Simulation summary

At the r2SCAN level, La substituting for Nb in ferroelectric LiNbO3 (R3c) (1 in 8) shows an energy of substitution of 4.56 eV. At the r2SCAN level, a vanadium dopant on a Ti site in NiAs-type titanium(II) selenide (No. 194) (substituted fraction x = 1/18) shows an energy of substitution of 1.31 eV.